Formula  Method  Energy change in the hop [eV]  Migration barrier [eV]
C hopping along O-Si⁴⁺-O in amorphous SiO2, model A (around 79: Si-O-Si 137° and 138°)  HSE06 (CP2K, on a learned potential's structure)  -0.290  1.97
sulfur jump along Si⁰→Si³⁺→O in Si(110)/SiO2 interface model D (entry 49: Si-Si distance 2.41 Å, Si-O-Si angle 145°)  PET-MAD (a learned potential)  3.36  3.71
interfacial Si hop via Si⁰-Si³⁺-O in +4.2%-strained Si(001)/SiO2 (model A, entry #1, 2.39 Å Si-Si bond, 118° Si-O-Si angle)  PET-MAD (a learned potential)  1.76  1.86